{"compound": "Rb4CdAs2", "space_group": "No. 166", "system": "fixed K4CdAs2 cell", "method": "HSE06", "elastic constant C13 [GPa]": 12.84, "elastic constant C33 [GPa]": 44.17, "elastic constant C44 [GPa]": 4.76, "Poisson's ratio (Hill average)": 0.345, "longitudinal speed of sound in a polycrystal [km/s]": 2.948, "transverse speed of sound in a polycrystal [km/s]": 1.434}
{"compound": "TiMn4Mo5", "space_group": "P4/mmm", "method": "r2SCAN", "remark": "doubtful", "elastic constant C13 [GPa]": 125.6, "elastic constant C33 [GPa]": 191.6, "elastic constant C44 [GPa]": 54.00, "largest spin moment on one atom [μB]": 2.753, "Poisson's ratio (Hill average)": 0.359, "longitudinal speed of sound in a polycrystal [km/s]": 5.024}
{"compound": "chalcopyrite AgAlSe2", "method": "PBEsol", "elastic constant C13 [GPa]": 54.07, "elastic constant C33 [GPa]": 73.04, "elastic constant C44 [GPa]": 23.04, "Poisson's ratio (Hill average)": 0.366, "longitudinal speed of sound in a polycrystal [km/s]": 4.139, "transverse speed of sound in a polycrystal [km/s]": 1.903}
{"compound": "HfSeI2", "space_group": "No. 160", "method": "PBEsol", "remark": "doubtful: it relaxed to a cell whose proportions differ from the given one's by over 8%", "elastic constant C13 [GPa]": 8.27, "elastic constant C33 [GPa]": 19.54, "elastic constant C44 [GPa]": 11.79, "Poisson's ratio (Hill average)": 0.297, "longitudinal speed of sound in a polycrystal [km/s]": 2.268, "transverse speed of sound in a polycrystal [km/s]": 1.219}
{"compound": "SnSe2", "space_group": "No. 166", "method": "LDA", "elastic constant C13 [GPa]": 20.07, "elastic constant C33 [GPa]": 23.98, "elastic constant C44 [GPa]": 8.25, "Poisson's ratio (Hill average)": 0.285}
{"compound": "Mg3Cd2ZnS6", "space_group": "No. 156", "method": "r2SCAN", "elastic constant C13 [GPa]": 44.08, "elastic constant C33 [GPa]": 103.4, "elastic constant C44 [GPa]": 17.84, "Poisson's ratio (Hill average)": 0.352, "longitudinal speed of sound in a polycrystal [km/s]": 5.178, "transverse speed of sound in a polycrystal [km/s]": 2.475}
{"compound": "Ti2WMn3", "space_group": "No. 123", "method": "PBEsol", "elastic constant C13 [GPa]": 122.0, "elastic constant C33 [GPa]": 426.3, "elastic constant C44 [GPa]": 70.80, "largest spin moment on one atom [μB]": 0.480, "Poisson's ratio (Hill average)": 0.311, "longitudinal speed of sound in a polycrystal [km/s]": 6.157}
{"compound": "RbInS2", "space_group": "No. 166", "method": "r2SCAN", "elastic constant C13 [GPa]": 27.48, "elastic constant C33 [GPa]": 87.97, "elastic constant C44 [GPa]": 25.26, "Poisson's ratio (Hill average)": 0.286, "longitudinal speed of sound in a polycrystal [km/s]": 4.324, "transverse speed of sound in a polycrystal [km/s]": 2.368}
{"compound": "KGaSiS4", "space_group": "No. 82", "method": "PBEsol", "elastic constant C13 [GPa]": 15.50, "elastic constant C33 [GPa]": 31.31, "elastic constant C44 [GPa]": 11.15, "Poisson's ratio (Hill average)": 0.263, "longitudinal speed of sound in a polycrystal [km/s]": 4.113, "transverse speed of sound in a polycrystal [km/s]": 2.334}
{"compound": "Fe3Ir4Si", "space_group": "No. 139", "method": "r2SCAN", "remark": "not the ground state; doubtful: it relaxed to a cell whose proportions differ from the given one's by over 8%", "elastic constant C13 [GPa]": 225.8, "elastic constant C33 [GPa]": 289.4, "elastic constant C44 [GPa]": 122.0, "largest spin moment on one atom [μB]": 3.398, "Poisson's ratio (Hill average)": 0.338, "longitudinal speed of sound in a polycrystal [km/s]": 4.997}
{"compound": "ordered Mg0.5Zn0.5Se", "space_group": "No. 156", "method": "PBEsol+D3", "elastic constant C13 [GPa]": 47.82, "elastic constant C33 [GPa]": 99.81, "elastic constant C44 [GPa]": 12.27, "Poisson's ratio (Hill average)": 0.391, "longitudinal speed of sound in a polycrystal [km/s]": 4.375, "transverse speed of sound in a polycrystal [km/s]": 1.853}
{"compound": "PtNiGeSi", "space_group": "No. 99", "method": "PBEsol", "elastic constant C13 [GPa]": 136.4, "elastic constant C33 [GPa]": 365.4, "elastic constant C44 [GPa]": 72.44, "Poisson's ratio (Hill average)": 0.344}